MoWSe$_2$Te$_2$ (space group Cm), 2D form, 3 layers
functional: HSE06+D3
computed minimum direct band gap: 1.492 eV

CdPd$_5$ (space group C2/m)
functional: DFT-PBEsol
θ$_D$ from elastic constants: 294.3 K